## ligand-exchange pathway from NiCl2 + SiH2Cl2 to NiHCl + SiHCl3 in the gas phase
PW6B95-D3(BJ)//ωB97X-D3(BJ) (ωB97X-V for some structures) results
remark: not checked against measurements
enthalpy of the transition state at 298 K relative to the separated reactants for step 1 of 2 on the triplet pathway: 13.1 kJ/mol

## ligand-exchange pathway from WH2(O)F2 + BH3 to WH3(O)F + BH2F in the gas phase
ωB97M-V//ωB97X-D3(BJ) results
remark: not checked against measurements
298 K enthalpy of the transition structure for elementary step 2 of 2 on the singlet PES relative to infinitely separated reactants: -88.5 kJ/mol